compound, space group, case, method, remark, distance between the W-W neighbours that the load stretches most (at 29.8% shear strain) [Å], distance between the W-W neighbours that the load stretches most (at 31.5% shear strain) [Å], distance between the W-W neighbours that the load stretches most (at 35% shear strain) [Å], distance between the W-W neighbours that the load stretches most (at 38.5% shear strain) [Å], distance between the W-W neighbours that the load stretches most (at 42% shear strain) [Å], distance between the W-W neighbours that the load stretches most (at 43.8% shear strain) [Å]
W, "Pm-3n, cubic", "A15 structure, in shear on (001) along [110], other stresses relaxed", r2SCAN, the structure may change to another form before the highest stress; past the first instability in r2SCAN, 3.130, 3.144, 3.181, 3.234, 3.310, 3.359